DFT results

Si(100)-(2×1) surface with all dimers doubly occupied by F (one per dimer atom), one impact of a neutral 50 eV Ar atom, incident at 0° to the surface normal, trajectory 1.28 Å from F (height 1.5 Å above the top) and 1.26 Å from a top-level Si, 0 K slab
functional: r2SCAN molecular dynamics
remark: not checked against measurements; not converged with the k-mesh; one trajectory, not a mean
number of the slab's bonds left broken (between the atoms that remain, after relaxing): 9
number of new bonds in the slab (between the atoms that remain, after relaxing): 13

surface-fluorinated monoclinic HfO$_{2}$($\bar{1}$11) (F areal density 18.3 nm⁻²), one impact of a neutral 25 eV Cl atom, along the normal, straight-in line passing 1.14 Å from F (z = +1.0 Å) and 1.30 Å from Hf (z = −0.5 Å), z from the top, slab at 0 K
functional: r2SCAN molecular dynamics
remark: not checked against measurements; one trajectory, not a mean
number of the slab's bonds left broken (between the atoms that remain, after relaxing): 1
number of new bonds in the slab (between the atoms that remain, after relaxing): 0.00